DFT results

1. cubic HgMg3Te4 [P-43m], start: r²SCAN: GW (G₀W₀@r²SCAN) theoretical bandgap 2.56 eV
2. CdZn4Te4S [Imm2]: r²SCAN+rVV10 density 5.56 g cm⁻³, ΔE vs. competing phases 28 meV per atom, cohesive energy 2.71 eV/atom
3. CdSe2 [Pbca]: r²SCAN+rVV10 bulk modulus K 58 GPa
4. monoclinic Hf3SnO18As4 [Cm]: r2SCAN volume per atom 13.9 Å3/atom
5. orthorhombic Ga6Fe6Hf [Immm]: r2SCAN maximum on-site magnetic moment 2.53 μB, magnetic polarization J 0.90 T, magnitude of the spin polarisation P at the Fermi energy 42 %, lowest energy among non-FM spin configurations, referenced to FM 28 meV per magnetic atom
6. hexagonal ZnSrKSiC6 [P-6m2]: r2SCAN bulk modulus K 88 GPa
7. tetragonal Au8PtSc(121) surface [P4/m]: RPBE (remark: on (121), nearest to Sc, at a higher saddle than the lowest, with the bond at 1.31 Å) O2 dissociation TS energy (RPBE) -0.69 eV
8. monoclinic Al8Bi2O15 [C2/c]: r2SCAN bulk modulus K 175 GPa
9. rhombohedral Be4CdTe5 [R3m]: r²SCAN+rVV10 volume per atom 24.6 Å3/atom
10. CrMnB8 [P21212]: r2SCAN formation energy -0.25 eV/atom
11. hexagonal Zr2Sb [P63/mmc]: r2SCAN density 7.64 g cm⁻³, ΔE vs. competing phases 171 meV per atom, cohesive energy 5.20 eV/atom, density of states at the Fermi energy 1.07 per eV per atom
12. triclinic MoBi22LaAs8Se24 [P1]: r²SCAN+rVV10 (remark: the magnetic order is undecided) net magnetic moment μ 0.05 Bohr magnetons per atom